We ran HSE06 on r²SCAN geometries on an O atom (bonded to 3 In and 1 Ga; 3.23 Å from the defect) at an O vacancy holding two H (charge +2; as one H on metal and a hydroxyl; the missing O was bonded to 2 In and 1 Ga; nearest metals Ga at 1.9 Å, In at 2.0 Å, In at 2.3 Å, Ga at 3.3 Å and Zn at 3.6 Å) in melt-quenched amorphous InGaZnO4 (quench rate 3 K/ps) (remark: such values missed their lab check; a learned potential made the glass) and found that its nuclear quadrupole coupling constant C_Q of ¹⁷O is 4.93 MHz.

When an O atom (bonded to 1 In, 1 Ga and 1 Zn at 1.83 to 2.12 Å) in a-In–Ga–Zn–O with cation ratio In:Ga:Zn = 4:2:3 (quenched structure 3, no defects) is calculated with LAK on r²SCAN geometries (remark: such values missed their lab check; a learned potential made the glass), the nuclear quadrupole coupling constant C_Q of ¹⁷O is 4.16 MHz.